First-principles data

We ran DFT-HSE06 on a substitutional Fe impurity at the Si site in β-SiC (q = +1, spin S = 1/2) (remark: from a small supercell, whose images affect the defect strongly) and found that its on-site IFC of Fe (softest axis) is 18.3 eV/Å², its intermediate principal value of the onsite force-constant tensor Φ_ii of the iron atom is 18.3 eV/Å² and its largest eigenvalue of the on-site force-constant matrix of Fe is 22.8 eV/Å².